DFT results

We ran r2SCAN on ZnPd3 in Pm-3m (remark: doubtful) and found that its near-Fermi-level density of states (DOS, window half-width ≈ 0.2 eV) is 0.903 states/eV per atom and its mean carrier speed at the Fermi energy is 3.426 10⁵ m/s.
When Si7C in Pm is calculated with r2SCAN, the near-Fermi-level density of states (DOS, window half-width ≈ 0.2 eV) is 0.052 states/eV per atom.
We ran HSE06 on Pb3Ge5 in Pmm2 and found that its near-Fermi-level density of states (DOS, window half-width ≈ 0.2 eV) is 0.117 states/eV per atom.
We ran HSE12s on NbW6 in R-3m and found that its near-Fermi-level density of states (DOS, window half-width ≈ 0.2 eV) is 0.279 states/eV per atom.
When Mo3Nb2Ti in Cmm2 (+3.6% biaxial strain in the (100) plane) is calculated with vdW-DF2, the near-Fermi-level density of states (DOS, window half-width ≈ 0.2 eV) is 1.182 states/eV per atom, the strain energy is 34.88 meV/atom and the mean biaxial stress (tension positive) is 8.548 GPa.
We ran OFR2 on TaSi in Pnma (+0.5% uniaxial strain along [001]) and found that its near-Fermi-level density of states (DOS, window half-width ≈ 0.2 eV) is 0.503 states/eV per atom, its strain energy is 0.372 meV/atom and its uniaxial stress (tension positive) is 1.678 GPa.
When Cu2Al3 in I4/mmm is calculated with PBEsol, the near-Fermi-level density of states (DOS, window half-width ≈ 0.2 eV) is 0.343 states/eV per atom, the Drude ħω_p (rms average over x, y and z) is 8.668 eV, the bare in-plane plasma frequency ω_p,ab is 8.802 eV, the unscreened plasma frequency along c is 8.394 eV, the orientationally averaged ρλ figure of merit is 7.322 10⁻¹⁶ Ω m² and the ab-plane ρ × λ is 7.144 10⁻¹⁶ Ω m².
We ran r²SCAN+SOC on AlTi2C in R3m and found that its near-Fermi-level density of states (DOS, window half-width ≈ 0.2 eV) is 0.333 states/eV per atom and its mean carrier speed at the Fermi energy is 4.363 10⁵ m/s.
We ran r2SCAN on AuIrTi4 in P4/mmm (remark: doubtful: the average over energy may be far from the value at the Fermi level itself, and can even change the other way) and found that its near-Fermi-level density of states (DOS, window half-width ≈ 0.2 eV) is 0.452 states/eV per atom.
When TaNbS3Se in P3m1 is calculated with r²SCAN-L, the near-Fermi-level density of states (DOS, window half-width ≈ 0.2 eV) is 0.604 states/eV per atom.
We ran TPSS on AlB2-type VB2 in P6/mmm (+4.5% shear strain between [0001] and [1-100]) and found that its near-Fermi-level density of states (DOS, window half-width ≈ 0.2 eV) is 0.404 states/eV per atom and its mean carrier speed at the Fermi energy is 4.952 10⁵ m/s.
When PdBaAs2 in Cmcm is calculated with optB88-vdW, the near-Fermi-level density of states (DOS, window half-width ≈ 0.2 eV) is 0.319 states/eV per atom.
We ran r²SCAN-L on CuNb2Sb3 in P-4m2 and found that its near-Fermi-level density of states (DOS, window half-width ≈ 0.2 eV) is 0.589 states/eV per atom.
We ran LDA on Ni2Si3 in P63/mmc and found that its near-Fermi-level density of states (DOS, window half-width ≈ 0.2 eV) is 0.269 states/eV per atom.
We ran r2SCAN on Pt2TaScCa in I-4m2 and found that its near-Fermi-level density of states (DOS, window half-width ≈ 0.2 eV) is 0.508 states/eV per atom, its Drude ħω_p (rms average over x, y and z) is 2.848 eV, its bare in-plane plasma frequency ω_p,ab is 2.785 eV, its unscreened plasma frequency along c is 2.970 eV, its orientationally averaged ρλ figure of merit is 23.89 10⁻¹⁶ Ω m² and its ab-plane ρ × λ is 26.76 10⁻¹⁶ Ω m².
When B19 PtNb (+1.6% uniaxial strain along [001], other dimensions held) is calculated with SG4, the near-Fermi-level density of states (DOS, window half-width ≈ 0.2 eV) is 0.858 states/eV per atom, the mean carrier speed at the Fermi energy is 3.983 10⁵ m/s, the strain energy is 4.926 meV/atom and the uniaxial stress (tension positive) is 6.556 GPa.
We ran PBEsol on Zr2AuAg in Pmm2 and found that its near-Fermi-level density of states (DOS, window half-width ≈ 0.2 eV) is 1.017 states/eV per atom, its mean carrier speed at the Fermi energy is 3.408 10⁵ m/s, its Hill shear modulus is 34.50 GPa, its E_VRH is 95.04 GPa, its Drude ħω_p (rms average over x, y and z) is 4.827 eV and its orientationally averaged ρλ figure of merit is 9.438 10⁻¹⁶ Ω m².
As measured, Pd3Fe (Cu3Au type, Pm-3m) at ambient pressure has an ordered moment of 2.73 μB (for Fe, 300 K, neutron diffraction and magnetization). When L12 Pd3Fe (at 5 GPa) is calculated with r²SCAN+rVV10, the near-Fermi-level density of states (DOS, window half-width ≈ 0.2 eV) is 0.597 states/eV per atom, the mean carrier speed at the Fermi energy is 3.974 10⁵ m/s, the spin polarization near the Fermi level is -46.95 % and the maximum spin magnetic moment on a single atom is 3.478 Bohr magnetons.
We ran rev-vdW-DF2 on Hf2GeN in P63/mmc and found that its near-Fermi-level density of states (DOS, window half-width ≈ 0.2 eV) is 0.357 states/eV per atom.
We ran PBEsol on ZnZr3 in P63/mmc (on the lattice of MgZr3) (remark: doubtful: the average over energy may be far from the value at the Fermi level itself, and can even change the other way) and found that its near-Fermi-level density of states (DOS, window half-width ≈ 0.2 eV) is 1.304 states/eV per atom.
We ran PBEsol on PdZrHg in P4/nmm and found that its near-Fermi-level density of states (DOS, window half-width ≈ 0.2 eV) is 0.542 states/eV per atom.
When Sc2TeS in P63/mmc (-3.6% biaxial strain in the (0001) plane) is calculated with PBEsol, the near-Fermi-level density of states (DOS, window half-width ≈ 0.2 eV) is 0.267 states/eV per atom, the strain energy is 25.00 meV/atom and the mean biaxial stress (tension positive) is -5.674 GPa.
When Ru3Nb2Ti in P4/mmm is calculated with MS-PBEl, the near-Fermi-level density of states (DOS, window half-width ≈ 0.2 eV) is 0.949 states/eV per atom.
When GaInTe2 in P4/mmm (at 6 GPa) is calculated with r2SCAN, the near-Fermi-level density of states (DOS, window half-width ≈ 0.2 eV) is 0.404 states/eV per atom, the Drude ħω_p (rms average over x, y and z) is 6.375 eV, the bare in-plane plasma frequency ω_p,ab is 6.331 eV, the unscreened plasma frequency along c is 6.462 eV, the orientationally averaged ρλ figure of merit is 12.79 10⁻¹⁶ Ω m² and the ab-plane ρ × λ is 12.96 10⁻¹⁶ Ω m².